Formula	Symmetry	System	Theory	Remark	Result
F-terminated m-HfO₂(1̄11) (18.3 F nm⁻²)	-	reaction Hf* + 4 F* + 4 H2O(g) → Hf vacancy + Hf(OH)4(g) + 4 HF(g) at a top Hf atom (originally bonded to 6 F; already out on the surface, 6.3 Å from its lattice site), with surface reconstruction, 1.31 nm² surface cell	HSE06-D3(BJ)//r²SCAN+rVV10	r2SCAN+rVV10 missed its lab check on which materials etch; the surface has many rebuilt forms, and lower ones may exist; the surface is metastable, as it has a lower form	overall reaction energy, normalised to the number of atoms removed 4.58 eV
amorphous In-Zn mixed oxide with a molar In-to-Zn ratio of 2:1	-	O atom (bonded to 4 In at 2.05 to 2.34 Å), quenched, defect-free, sample ID 8	DFT-r2SCAN	such values missed their lab check; a learned potential made the glass; the sign means little, as η is near 1	electric quadrupole coupling constant C_Q of the O-17 nucleus -1.56 MHz; EFG asymmetry parameter η 0.99
an O vacancy near the interface of amorphous Al2O3 on bixbyite In2O3(001)	-	7.2 Å into the bixbyite In2O3 from interface 2, at a site bonded to 4 In	DFT-r2SCAN	one site in one model; one charge is only metastable; the same calculation in HSE06 missed its lab check	ε(+2/+1) above EV of bixbyite In₂O₃ 1.93 eV; ε(+1/0) above EV of bixbyite In₂O₃ 2.07 eV
monoclinic HfO2	P21/c	interstitial H next to interstitial O, net spin 1 μB at charge -2 and 0 μB at charge -3, in a metastable form at charge -2	HISS	one charge is never the lowest (negative U); the pair isn't bound at some charges; this method missed its lab check	(2−/3−) triple acceptor level above the valence band 3.41 eV; (2−/3−) triple acceptor level below the conduction band 3.17 eV
β-N₄Si₃	-	titanium-phosphorus pair (Ti_Si–P_Si), charge 0, spin 1/2, about C1 symmetry, nucleus: Si with 4 N at 1.67 to 1.76 Å, 2.95 Å from the atom with the most spin	DFT-HSE06	the isotropic part lacks core polarization	A_iso(²⁹Si) -22.8 MHz; axial component b of the ²⁹Si hyperfine tensor (A∥ = a + 2b) -0.88 MHz
Al(CH₃)₂Cl₂ adsorbed on η2-CuAl(001) terminated by Al and Cu (axes b < c < a)	-	-	rev-vdW-DF2	this method missed its lab check; some starts fell apart, so it may be short-lived	E_f (vs. Al(s), CH₄(g), HCl(g), H₂(g)) -3.05 eV
one added water molecule, intact or split into two hydroxyls, in amorphous In-Ga oxide (In:Ga = 2:1)	-	at a site beside a void where it rests at charge 0 as two hydroxyls, with O bonded to Ga at 2.05 Å, In at 2.15 Å, In at 2.35 Å, and O bonded to Ga at 2.10 Å, In at 2.13 Å, In at 2.23 Å, Fermi level at the conduction band minimum, against water vapour	DD-PBE0	a learned potential made the glass; not checked against measurements, and a related check on crystals missed; without dispersion; one site in one model	charged-state formation energy (q = 0) -0.38 eV
corundum (Al₂O₃)	-	yttrium-nitrogen pair (Y_Al–N_O), lowest-energy configuration for each charge state	DFT-r2SCAN	its two charges lie on unlike sites or axes; not checked against measurements	(+/0) donor level above the valence band 0.84 eV; linear pressure coefficient of ε(+1/0) − E_VBM -2 meV/GPa; pressure coefficient of the depth of the (+1/0) charge transition level below the conduction band edge 51 meV/GPa